DFT results

Formula & Space group & Method & Highest polar longitudinal frequency [cm-1] \\
\hline
sarcopside Fe3(PO4)2 & P21/c & r2SCAN+U and HSE06 & 1148 \\
monoclinic BaHfGeO$_{5}$ & C2/c & r2SCAN meta-GGA & 790 \\